Simulation summary

According to PBE0-D3(BJ), the gas-phase reaction MoCp2Cl2 → MoCp2Cl + Cl (remark: not checked against measurements) has a reaction enthalpy at 298 K of 280.2 kJ/mol and a reaction entropy at 298 K and 1 bar of 145 J/(mol K).
At the RPBE//PBE0-D3(BJ) level, the gas-phase reaction MoOCl3 → MoOCl2 + Cl shows a reaction enthalpy at 298 K of 322.2 kJ/mol.
According to PBE0-D3(BJ)//ωB97X-D3(BJ), the ligand redistribution MoI4(g) + Al(CH3)3(g) → Mo(CH3)I3(g) + Al(CH3)2I(g) (remark: not checked against measurements) has a reaction enthalpy at 298 K of -28.2 kJ/mol.
According to ωB97M(2)//PBE0-D3(BJ), the gas-phase reaction Te(OEt)2 + NH3 → Te(NH2)(OEt) + EtOH (remark: not checked against measurements) has a reaction enthalpy at 298 K of 11.6 kJ/mol.